Computed values

Q: What does binary-encounter-Bethe (BEB) theory on G0W0 levels//ωB97X-D3(BJ) give for gaseous ZnEt(OiPr) (name: ethyl(isopropoxo)zinc) (remark: not checked against measurements)?
A: The energy of the electron-impact ionisation cross-section maximum is 81 eV.

Task: estimate the binary-encounter-Bethe (BEB) theory on G0W0 levels//ωB97X-D3(BJ) result for gaseous AlF2(NH2) (name: amidodifluoroaluminium) (remark: not checked against measurements).
Answer: energy of the electron-impact ionisation cross-section maximum 94 eV

Q: What does binary-encounter-Bethe (BEB) theory on G0W0 levels//ωB97X-D3(BJ) give for gaseous Sn(SH)2 (name: bis(sulfanyl)tin) (remark: not checked against measurements)?
A: The energy of the electron-impact ionisation cross-section maximum is 55 eV.

Q: What does binary-encounter-Bethe (BEB) theory on G0W0 levels//ωB97X-D3(BJ) give for gaseous PH(OH) (name: hydrido(hydroxo)phosphorus) (remark: not checked against measurements)?
A: The energy of the electron-impact ionisation cross-section maximum is 72 eV.

Task: estimate the binary-encounter-Bethe (BEB) theory on G0W0 levels//ωB97X-D3(BJ) result for gaseous AlMe(NEt2) (name: (diethylamido)(methyl)aluminium) (remark: not checked against measurements).
Answer: energy of the electron-impact ionisation cross-section maximum 68 eV

Task: estimate the binary-encounter-Bethe (BEB) theory on G0W0 levels//ωB97X-D3(BJ) result for gaseous Zn(OH)2 (name: dihydroxozinc) (remark: not checked against measurements).
Answer: energy of the electron-impact ionisation cross-section maximum 105 eV

Q: What does binary-encounter-Bethe (BEB) theory on G0W0 levels//ωB97X-D3(BJ) give for gaseous CaBr (name: calcium monobromide) (remark: not checked against measurements)?
A: The energy of the electron-impact ionisation cross-section maximum is 43 eV.

Q: What does binary-encounter-Bethe (BEB) theory on G0W0 levels//ωB97X-D3(BJ) give for gaseous Si(SiCl3)Cl (name: chloro(trichlorosilyl)silicon) (remark: not checked against measurements)?
A: The energy of the electron-impact ionisation cross-section maximum is 64 eV.

Task: estimate the binary-encounter-Bethe (BEB) theory on G0W0 levels//ωB97X-D3(BJ) result for gaseous GeCl4(NMe3) (name: tetrachloro(trimethylamine)germanium) (remark: not checked against measurements).
Answer: energy of the electron-impact ionisation cross-section maximum 70 eV

Q: What does binary-encounter-Bethe (BEB) theory on G0W0 levels//ωB97X-D3(BJ) give for gaseous AlCl(NH2)2 (name: diamidochloroaluminium) (remark: not checked against measurements)?
A: The energy of the electron-impact ionisation cross-section maximum is 70 eV.

Task: estimate the binary-encounter-Bethe (BEB) theory on G0W0 levels//ωB97X-D3(BJ) result for gaseous GaEt2Cl (name: chlorodiethylgallium) (remark: not checked against measurements).
Answer: energy of the electron-impact ionisation cross-section maximum 72 eV

Task: estimate the binary-encounter-Bethe (BEB) theory on G0W0 levels//ωB97X-D3(BJ) result for gaseous InMeBr (name: bromo(methyl)indium) (remark: not checked against measurements).
Answer: energy of the electron-impact ionisation cross-section maximum 64 eV

Task: estimate the binary-encounter-Bethe (BEB) theory on G0W0 levels//ωB97X-D3(BJ) result for gaseous SnOBr (name: bromooxotin) (remark: not checked against measurements).
Answer: energy of the electron-impact ionisation cross-section maximum 64 eV

Task: estimate the binary-encounter-Bethe (BEB) theory on G0W0 levels//ωB97X-D3(BJ) result for gaseous SnEtCl2 (name: dichloro(ethyl)tin) (remark: not checked against measurements).
Answer: energy of the electron-impact ionisation cross-section maximum 65 eV

Q: What does binary-encounter-Bethe (BEB) theory on G0W0 levels//ωB97X-D3(BJ) give for gaseous Zn(dmp)2 (name: bis(3-dimethylaminopropyl)zinc) (remark: not checked against measurements)?
A: The energy of the electron-impact ionisation cross-section maximum is 78 eV.

Task: estimate the binary-encounter-Bethe (BEB) theory on G0W0 levels//ωB97X-D3(BJ) result for gaseous SiHFCl (name: chlorofluorosilyl radical) (remark: not checked against measurements).
Answer: energy of the electron-impact ionisation cross-section maximum 76 eV

Task: estimate the binary-encounter-Bethe (BEB) theory on G0W0 levels//ωB97X-D3(BJ) result for gaseous GaCl3(PH3) (name: trichloro(phosphine)gallium) (remark: not checked against measurements).
Answer: energy of the electron-impact ionisation cross-section maximum 68 eV

Task: estimate the binary-encounter-Bethe (BEB) theory on G0W0 levels//ωB97X-D3(BJ) result for gaseous InMe(vinyl) (name: methyl(vinyl)indium) (remark: not checked against measurements).
Answer: energy of the electron-impact ionisation cross-section maximum 70 eV

Task: estimate the binary-encounter-Bethe (BEB) theory on G0W0 levels//ωB97X-D3(BJ) result for gaseous GaMe(iPr) (name: isopropyl(methyl)gallium) (remark: not checked against measurements).
Answer: energy of the electron-impact ionisation cross-section maximum 70 eV

Task: estimate the binary-encounter-Bethe (BEB) theory on G0W0 levels//ωB97X-D3(BJ) result for gaseous isoprene (name: 2-methyl-1,3-butadiene) (remark: not checked against measurements).
Answer: energy of the electron-impact ionisation cross-section maximum 72 eV

Q: What does binary-encounter-Bethe (BEB) theory on G0W0 levels//ωB97X-D3(BJ) give for gaseous GeMe3(NHMe) (name: trimethyl(methylamino)germane) (remark: not checked against measurements)?
A: The energy of the electron-impact ionisation cross-section maximum is 70 eV.

Q: What does binary-encounter-Bethe (BEB) theory on G0W0 levels//ωB97X-D3(BJ) give for gaseous MgHEt (name: ethylhydridomagnesium) (remark: not checked against measurements)?
A: The energy of the electron-impact ionisation cross-section maximum is 60 eV.

Q: What does binary-encounter-Bethe (BEB) theory on G0W0 levels//ωB97X-D3(BJ) give for gaseous GaMe2(NH3) (name: amminedimethylgallium) (remark: not checked against measurements)?
A: The energy of the electron-impact ionisation cross-section maximum is 69 eV.

Q: What does binary-encounter-Bethe (BEB) theory on Hartree-Fock orbitals with an ωB97M-V threshold give for gaseous GaCl2(hmds) (name: (bis(trimethylsilyl)amido)dichlorogallium) (remark: not checked against measurements)?
A: The energy of the electron-impact ionisation cross-section maximum is 74 eV.

Task: estimate the binary-encounter-Bethe (BEB) theory on G0W0 levels//ωB97X-D3(BJ) result for gaseous InMe3(NMe3) (name: trimethyl(trimethylamine)indium) (remark: not checked against measurements).
Answer: energy of the electron-impact ionisation cross-section maximum 73 eV

Q: What does binary-encounter-Bethe (BEB) theory on G0W0 levels//ωB97X-D3(BJ) give for gaseous BCl2(OtBu) (name: (tert-butoxy)dichloroborane) (remark: not checked against measurements)?
A: The energy of the electron-impact ionisation cross-section maximum is 75 eV.

Task: estimate the binary-encounter-Bethe (BEB) theory on G0W0 levels//ωB97X-D3(BJ) result for gaseous Ga(hfac) (name: (hexafluoroacetylacetonato)gallium) (remark: not checked against measurements).
Answer: energy of the electron-impact ionisation cross-section maximum 103 eV

Task: estimate the binary-encounter-Bethe (BEB) theory on G0W0 levels//ωB97X-D3(BJ) result for gaseous Bi(SiH3) (name: (silyl)bismuth) (remark: not checked against measurements).
Answer: energy of the electron-impact ionisation cross-section maximum 50 eV